Computed values

We ran rev-vdW-DF2 on the band of the umbrella of GeH3 bonded to Si (one mode per cell) at the reacting site after the step GeH4(g) → GeH3* + H* (at two bonded surface atoms (bare Si and bare Si)) on Si(110) covered with hydrogen except at the reacting site (1.3 nm² supercell) (remark: not checked against measurements; the product may have lower forms) and found that its I_IR per cell (E ⊥ surface) is 77 km/mol.
When the band of the Mo-N stretch of N bonded to two C and Mo (mixed with the rock of CH3 bonded to C; skeletal bend at Mo bonded to three N and O; one mode per cell) at the reacting site after the step O-H* + Mo(NtBu)2(NMe2)2 → O-Mo(NtBu)2(NMe2)* + HNMe2 on (101) surface of α-cristobalite SiO2 with 4.9 Q³ silanols/nm² (1.6 nm² supercell) is calculated with r2SCAN+rVV10 (remark: not checked against measurements; the product may have lower forms), the I_IR per cell (E ⊥ surface) is 1.7 km/mol.